Simulation summary

formula, symmetry, case, method, remark, result, lab value
Hf₃Si₂, "P4/mbm, no. 127", "biaxially strained by -3% in the (110) plane, cell otherwise fixed", DFT (PBEsol), without LO-TO splitting, highest-frequency Γ mode without LO–TO splitting 478 cm⁻¹, -
Ta₂AlC, "R3m, no. 160", -, DFT (PBEsol), -, Debye temperature derived from elastic moduli 454.5 K, "Ta2AlC (211 MAX phase, P63/mmc): Debye temperature 326 K (calorimetric)"
hexagonal close-packed Al, -, -, hybrid DFT (HSE06), without LO-TO splitting, highest-frequency Γ mode without LO–TO splitting 308 cm⁻¹, -
ZrHfNbN₃, "P3m1, no. 156", under biaxial strain of -2.25% in the (0001) plane, DFT-LDA, -, DOS within ~0.2 eV of E_F 0.332 states/eV per atom; average in-plane stress (σ_xx + σ_yy)/2 (tensile > 0) -11.53 GPa, -
Cd₄HgTe₅, "R3m, no. 160", -, MACE-MPA-0 (machine-learned potential), without LO-TO splitting, highest-frequency Γ mode without LO–TO splitting 150 cm⁻¹, -
In₂Se₅S, "P1, no. 1", -, HSE06+D3(BJ), -, computed E_gap 1.39 eV, -
Na2CdO2, I4/mmm, -, PET-OMat-S (machine-learned potential), without LO-TO splitting, highest-frequency Γ mode without LO–TO splitting 605 cm⁻¹, -
Cu₃Ir₄Si₂, "P3̄m1, no. 164", -, DFT (PBEsol), -, formation energy from the elements -0.28 eV per atom, -
Hg₂MgZn₃S₆, "Cm, no. 8", sheared by +2.25% between the [001] and [010] axes, PET-OMat-S (machine-learned potential), without LO-TO splitting, highest-frequency Γ mode without LO–TO splitting 342 cm⁻¹, -
WMo, "Fd3̄m, no. 227", -, RPA@r²SCAN, -, formation energy from the elements 0.00 eV per atom, -
ScPtCu, "Cmcm, no. 63", -, PET-OMat-S (machine-learned potential), -, K_0 130 GPa, -
InSiTe₃, "P3̄1m, no. 162", under biaxial strain of +2.4% in the (0001) plane, DFT-LDA, -, E_strain 9.510 meV per atom; average in-plane stress (σ_xx + σ_yy)/2 (tensile > 0) 2.098 GPa, -
cubic CaGeO₃ perovskite, -, -, DFT (PBEsol), doubtful: two programs disagree under PBEsol, static ε_r 55.9, "CaGeO3 (phase not stated): static permittivity 8.9 (ceramic, at 10 GHz)"
ScIrGa₂, "Cmcm, no. 63", -, hybrid DFT (HSE06), -, volume 16.9 Å^3/atom, -
AlGeSb, "P3̄m1, no. 164", -, DFT (r2SCAN), -, computed E_gap 0.00 eV, -
HfSeTe, "P3m1, no. 156", at a pressure of 6 GPa, HSE06+D3(BJ), -, computed E_gap 0.00 eV, -
SrSnNb2O8, C2/m, -, hybrid DFT (HSE06), -, average nearest-neighbor distance at the 6-coordinate Sn site 2.051 angstrom, -
Y3Co2Ga, P4/mmm, -2.25% biaxial strain in the (001) plane, SevenNet-l3i5 (machine-learned potential), -, E_strain 6.842 meV per atom; average in-plane stress (σ_xx + σ_yy)/2 (tensile > 0) -2.394 GPa, -
D03 Mg₃Nd, -, -, LDA+U, without LO-TO splitting, highest-frequency Γ mode without LO–TO splitting 214 cm⁻¹, -
Sr₂Ca₂Ru₄SiGe₃, "I4mm, no. 107", "biaxially strained by +2.4% in the (001) plane, cell otherwise fixed", r²SCAN+SOC, -, computed E_gap 0.00 eV, -
Sc₂CH₂, "P3̄m1, no. 164", under biaxial strain of +0.5% in the (0001) plane, DFT (r2SCAN), -, volume 10.9 Å^3/atom, -
MgTaRu2, P4/mmm, -, MACE-MPA-0 (machine-learned potential), without LO-TO splitting, highest-frequency Γ mode without LO–TO splitting 310 cm⁻¹, -
TaRu₅Si₄, "P4/mmm, no. 123", at a pressure of 4 GPa, PET-MAD-S 1.6 (machine-learned potential), without LO-TO splitting, highest-frequency Γ mode without LO–TO splitting 444 cm⁻¹, -
AlB3N4, Pm, -0.5% uniaxial strain along [001], rev-vdW-DF2, -, E_strain 0.188 meV per atom; tension-positive uniaxial stress -1.523 GPa, -